We ran revTPSS on Ba$_{2}$O$_{6}$TaZr (space group Fm-3m) (remark: doubtful: it includes the strain energy of another functional's geometry) and found that its formation energy referenced to the Pm-3m phases of BaZrO$_{3}$ and BaTaO$_{3}$ is -6.068 meV/atom.